Computed values

We ran r2SCAN meta-GGA on the lithium–zirconium complex (Li_Ga–Zr_Ga) in beta-gallium oxide (charge state -1, at the Ga site coordinated by 6 O at 1.94–2.07 Å) and found that its Bader charge of O (one atom 1.4 Å from the defect's centre) is -1.28 e, its Bader charge of O (one atom 1.6 Å from the defect's centre) is -1.32 e, its Bader charge of O (one atom 2.4 Å from the defect's centre) is -1.30 e, its Bader charge of O (one atom 2.5 Å from the defect's centre) is -1.31 e, its Bader charge of O (one atom 2.6 Å from the defect's centre) is -1.32 e and its Bader charge of O (one atom 2.7 Å from the defect's centre) is -1.34 e.
When copper diffusion along the Σ5 (210)[001] symmetric tilt grain boundary in fcc iridium is calculated with r2SCAN meta-GGA (remark: this method missed its lab check), the segregation energy from its most stable site in bulk Ir (negative if bound) is -0.21 eV.
We ran r2SCAN meta-GGA on interstitial H near the amorphous SiO₂/β-Ga₂O₃(2̄01) interface (5.2 Å into the β-Ga2O3 from interface 1, bonded to 1 O at charge +1, bonded to 1 Ga at charge -1) (remark: one site in one model; shallow levels aren't counted; its depth differs with its charge) and found that its stable charge across the gap of β-Ga2O3 is 1 e.
When a freestanding NW (wire axis ∥ [100], D = 1 nm) of cobalt (Fm3̄m, No. 225) (26 atoms per period) is calculated with RPBE on rescaled PBEsol geometries (remark: a lower magnetic state may have been missed), the density of states at the Fermi level is 1.10 states/(eV atom).
We ran r2SCAN meta-GGA on a Zn atom (bonded to 4 O; 3.38 Å from the defect) at an O vacancy holding two H (charge +2; as one H on metal and a hydroxyl; the missing O was bonded to 1 Ga and 2 Zn; nearest metals Ga at 1.9 Å, Zn at 2.0 Å, Zn at 2.5 Å, Ga at 3.3 Å and Zn at 3.4 Å) in amorphous 1:1:2 indium-gallium-zinc oxide (remark: not checked against measurements; a learned potential made the glass; without the cell's charged background, about 0.2 eV higher per unit of positive charge; with the core hole its sign may differ) and found that its initial-state Zn 1s binding-energy shift (relative to its element's mean in the defect-free film) is 0.04 eV and its initial-state Zn 1s binding-energy shift (relative to the same atom without the defect) is 0.08 eV.
When Ru(Me-amd)2(CO)2 adsorbed on Ru(10-15) precovered with 10.6 B per nm² (1.69 nm² cell, Me-amd: N,N'-dimethylacetamidinate) is calculated with r²SCAN+rVV10//rev-vdW-DF2 (remark: the same calculation in rev-vdW-DF2 missed its lab check on clean surfaces; the surface itself rearranges; a bond is so stretched that an adsorbate may be little more than its pieces; an adsorbed state may be short-lived; the search may have missed a lower arrangement of the layer; the clean surface was searched harder than the layer; it binds differently on the clean surface), the change in adsorption energy from the clean surface (positive if weaker) is 2.70 eV.
We ran DFT (PBEsol) on the band of the symmetric C-H stretch of CH3 bonded to N (6 modes per cell) at the reacting site after the step Si-H* + Hf(NMe2)4 → Si-Hf(NMe2)3* + HNMe2 on 4H-SiC(0001) with one Si–H bond at every outermost Si atom (cell area 1.0 nm²) (remark: not checked against measurements; the product may have lower forms; rough, from few k-points) and found that its infrared intensity (per cell, summed over both in-plane directions) is 670 km/mol.
We ran optB88-vdW//rev-vdW-DF2 on SiH₃SiH₂SiH₂ on NiSi(111) (Ni/Si termination) precovered by 1-dimethylamino-2-propoxide at 1.9 per nm² (1.54 nm² cell, dmap: 1-dimethylamino-2-propoxide) (remark: the same calculation in rev-vdW-DF2 missed its lab check on clean surfaces; the layer has a lower arrangement that the search missed) and found that its formation energy (against SiH4(g) and H2(g)) is -1.24 eV.
We ran r²SCAN ΔSCF on r²SCAN+rVV10 geometries on an O atom (in C6H15O3Ti; bonded to H and Ti; accepting an H bond from O) of the adsorbed product of the step O-Ti(OiPr)3* + H2O → O-Ti(OH)(OiPr)2* + iPrOH (earlier: Ti(OiPr)4 binds at O-H and loses OiPr as iPrOH) on a-InGaZnO₄ functionalized with OH at 6.9 groups/nm² (at a coverage of 0.86/nm²) (remark: not checked against measurements; one small patch, and a learned potential made the glass; the surface is metastable, as it has a lower form; the product may have lower forms) and found that its core-level O 1s binding-energy shift (relative to O bonded to 2 H in gaseous H2O) is -3.99 eV, its initial-state part of the O 1s shift (relative to O bonded to 2 H in gaseous H2O) is -0.54 eV and its final-state (screening) part of the O 1s shift (relative to O bonded to 2 H in gaseous H2O) is -3.45 eV.
When the reaction O-ZrI3* + H2O → O-ZrI2(OH)* + HI (co-reactant's ligand exchange; following O-H* + ZrI4 → O-ZrI3* + HI; the grafted Zr is bonded to one O and one OH of the surface) on α-cristobalite SiO₂(101) with a single-silanol surface concentration of 4.9 × 10¹⁴ cm⁻² (1.63 nm² supercell) is calculated with rev-vdW-DF2//r²SCAN+rVV10 (remark: not checked against measurements), the reaction energy (from the separated reactants to the separated products) is 0.12 eV, the reaction energy (from the separated reactants to the adsorbed products, before desorption) is -0.37 eV and the desorption energy of the gaseous product is 0.49 eV.
We ran r²SCAN+rVV10 on a Pca2_1 Hf₀.₅Zr₀.₅O₂(111) ferroelectric capacitor with Pt(111) electrodes under short-circuit boundary conditions (6 cation planes thick, ordered alloy, fcc Pt strained to fit the film, abrupt single-domain model, polarization counted from cubic fluorite, with Si in place of all the outermost cations at its top interface) (remark: not checked against measurements; an electrode reconstructed) and found that its voltage on the top electrode that makes both polarities equally stable (to first order) is -1.65 V.
We ran HSE06 on r²SCAN geometries on an O atom (bonded to 2 In and 2 Ga; 3.22 Å from the defect) at an O vacancy (charge +2; the missing O was bonded to 1 In and 2 Ga; nearest metals Ga at 1.9 Å, Ga at 2.1 Å, In at 2.1 Å, In at 3.3 Å and Ga at 3.5 Å) in amorphous In-Ga-Zn oxide (In:Ga:Zn = 3:2:1) (remark: such values missed their lab check; a learned potential made the glass; includes a lasting rearrangement of the glass) and found that its quadrupole coupling C_Q of ¹⁷O is 2.99 MHz.
We ran r²SCAN+rVV10 on the reaction O-InMe2* + O3 → O-InMe(CH2-OOOH)* (oxidant's insertion; following O-H* + InMe3 → O-InMe2* + CH4; the grafted In is bonded to one O and one OH of the surface) on hydroxylated bixbyite In₂O₃(111) surface with a bridging OH density of 3.4 nm⁻² (1.78 nm² surface cell) (remark: not checked against measurements; a higher saddle may lie on the way; a lower path may exist; one determinant describes ozone poorly) and found that its activation barrier (from the adsorbed state) is 0.91 eV, its transition-state energy (relative to the separated reactants) is 0.05 eV, its reverse barrier is 2.46 eV and its overall barrier (largest rise from any state to a later one) is 0.91 eV.
We ran rev-vdW-DF2 on Rh(CH₂CHCH₂)₃ on Rh(111) with 12.7 preadsorbed H atoms per nm² (surface cell area 1.57 nm²) (remark: this method missed its lab check on clean surfaces; an adsorbed state may be short-lived; it may split as it lands; it binds differently on the clean surface) and found that its change in adsorption energy from the clean surface (positive if weaker) is 0.72 eV.
When Sn dissolved in molybdenum mononitride (Pnma, No. 62) (Δμ_i ≤ 0 and vacancy E_f ≥ 0 as the only bounds on the rich limits, no limits from other compounds) is calculated with PBEsol on r²SCAN geometries (remark: not checked against measurements; the perfect host can distort, which makes this less sure; this route is in doubt), the equilibrium activation energy of diffusion as an interstitial, from its most stable site (Mo-rich) is 9.85 eV and the equilibrium activation energy of diffusion as an interstitial, from its most stable site (N-rich) is 10.92 eV.
We ran DFT-LDA on perovskite SrTiO3 with 4 Ba for Sr in 8 formula units (one quasi-random cell, (110) film at -2% biaxial strain, space group Ama2, pseudocubic axes a ≤ b, single domain at 0 K and fixed strain) (remark: the same calculation in r2SCAN+rVV10 missed its lab check; for one orientation of the dopants; the cell is polar, so this may be a frozen ferroelectric's response; omits the quantum motion that keeps real SrTiO3 non-polar) and found that its mean static permittivity is 124, its static permittivity normal to the film is 136, its static permittivity along a is 133, its static permittivity along b is 133 and its static permittivity along c is 107.
We ran r²SCAN ΔSCF on r²SCAN+rVV10 geometries on a Cl atom (bonded to B; accepting an H bond from N; one of 2 alike) of intact adsorbed BCl3 on AlN(10-10), with one NH2 on each top Al and one H on each top N (coverage 1.08 per nm²) (remark: its lab check passed, but had no case like this) and found that its core-level Cl 2p3/2 binding energy (from the vacuum level of the adsorbate-free surface, calibrated to one measured line) is 203.39 eV.
We ran TASK on r²SCAN geometries on rhombohedral (R3m) InGaZnO₄ in which 4% of the Zn is replaced by Si ([Si] = 4.9×10²⁰ cm⁻³) (Ga and Zn on separate crystal planes, periodically arranged neutral dopants, cell fixed to the undoped r2SCAN one, site point group m, spin-orbit interaction omitted) (remark: not checked against measurements) and found that its number of free electrons per dopant is 2.
We ran r2SCAN meta-GGA on the vacancy–hydrogen complex (V_O–Hᵢ) in ferroelectric orthorhombic hafnium oxide (charge -1, at a 4-fold site of O, C1 symmetry, atom: the defect's H, with 3 Hf and 4 O as neighbours) and found that its on-site force constant (stiffest axis, with all other atoms held) is 10.2 eV/Å², its on-site force constant (middle axis, with all other atoms held) is 7.17 eV/Å², its on-site force constant (softest axis, with all other atoms held) is 3.67 eV/Å² and its harmonic zero-point energy with H less that with D is 73 meV.
When an O atom (bonded to S, and to Ti of the surface) of intact adsorbed SOCl2 on clean (100) surface of TiN (at a coverage of 0.86/nm²) is calculated with PBEsol ΔSCF on r²SCAN+rVV10 geometries (remark: not checked against measurements; partly dissociated, with a bond stretched by over 18%; at best metastable, as a reacted form is lower), the core-level O 1s binding-energy shift (relative to O bonded to S in gaseous SOCl2, after adding the adsorbate-free surface's work function) is -5.02 eV.
When magnesium and titanium co-doped GaN, hexagonal BN-like polymorph with planarity enforced, 8.33% and 8.33% of cation sites respectively (wz (0001) in-plane lattice, ε_∥ = 0%, 1 SQS, Ga₄₀Mg₄Ti₄N₄₈) is calculated with DFT-LDA (remark: not checked against measurements), the lattice constant a is 3.179 Å and the lattice constant c is 4.859 Å.
When the elementary step CCHCH₂CHC* + * → CCHCHCHC* + H* on Pt(111) is calculated with rev-vdW-DF2, the C-H distance in the transition state (breaking bond) is 1.51 Å, the magnitude of the transition state's imaginary frequency (rigid slab) is 1305 cm-1, the net Bader charge on the adsorbate in the transition state is -0.26 e and the zero-point correction to the forward barrier is -0.19 eV.
We ran r²SCAN with HSE06 band edges on cerium substituting for indium in ordered In₀.₁₂₅Al₀.₈₇₅N (Cm, No. 8) (ordered alloy, Ce and In chemical potentials of -3.43 and 0 eV, respectively, referenced to the pure elements) (remark: not checked against measurements) and found that its formation energy with Fermi level at valence band top (charge +1) is 0.10 eV, its formation energy with Fermi level at valence band top (charge 0) is 3.06 eV, its formation energy with Fermi level at valence band top (charge -1) is 8.18 eV and its formation energy with Fermi level in mid gap is 2.37 eV.
We ran r2SCAN meta-GGA on an O atom (bonded to 4 In; 2.44 Å from the defect) at an O vacancy holding one H (charge +1; as H on metal; the missing O was bonded to 3 In and 1 Zn; nearest metals In at 2.1 Å, Zn at 2.4 Å, In at 2.6 Å, In at 2.7 Å and In at 3.0 Å) in amorphous oxide of In and Zn in the atomic ratio 2:1 (remark: such values missed their lab check; a learned potential made the glass; includes a lasting rearrangement of the glass) and found that its quadrupole coupling C_Q of ¹⁷O is -1.17 MHz and its field-gradient asymmetry η is 0.56.